Compound & Symmetry & Case & Method & Remark & Result \\
\hline
beta-Ga$_2$O$_3$ & - & Sr atom occupying a Ga lattice site, direction-averaged, octahedral Ga position, defect charge -1, carrier scattering of phonons omitted & r²SCAN + T-matrix and Boltzmann transport & this method missed its lab check on dopants that give free carriers; the defect's scattering is probably a little low & phononic thermal conductivity at room temperature with 1 × 10¹⁷ defects per cubic centimeter 18.7 W m⁻¹ K⁻¹; lattice thermal conductivity at room temperature for a defect concentration of 1 × 10¹⁸ cm⁻³ 18.6 W m⁻¹ K⁻¹; lattice heat conductivity for 1 × 10¹⁹ defects per cubic centimeter at room temperature 17.8 W m⁻¹ K⁻¹; lattice thermal conductivity κ$_L$ (300 K, 1e20 defects/cm³) 14.0 W m⁻¹ K⁻¹; lattice thermal conductivity at room temperature for a defect concentration of 1 × 10²¹ cm⁻³ 7.32 W m⁻¹ K⁻¹ \\
Ga1 In1 O4 Zn1 & #160 & As atom occupying a Ga lattice site, ordered cell, neutral defect density 1e20 cm⁻³ & PBEsol (partly with r²SCAN force constants) + T-matrix and Boltzmann transport & the same calculation in r2SCAN missed its lab check; the real, disordered material conducts heat much less well & lattice thermal conductivity along the c axis at room temperature 13.6 W m⁻¹ K⁻¹ \\
3C-SiC & - & interstitial Pt, charge state +2, free-carrier scattering neglected, defect concentration 1 × 10²⁰ cm⁻³ & r²SCAN + T-matrix and Boltzmann transport & this method missed its lab check on dopants that give free carriers; the defect's scattering is probably a little low; may not be converged in the phonon mesh & κ$_L$ (300 K, massless defect, IFC perturbation only) 246 W m⁻¹ K⁻¹ \\
β-Si$_3$N$_4$ & - & Sr atom occupying a Si lattice site, q = -2, Sr relaxed into a vacancy–Sr_i-like complex, phonon–electron scattering omitted, n$_{def}$ = 1 × 10^20 cm^-3, directional avg. & PBEsol (partly with r²SCAN force constants) + T-matrix and Boltzmann transport & the same calculation in r2SCAN missed its lab check on dopants that give free carriers; this method makes the pure crystal's conductivity far too high & lattice thermal conductivity κ$_L$ at room temperature in the mass-only approximation for defect scattering 89.5 W m⁻¹ K⁻¹ \\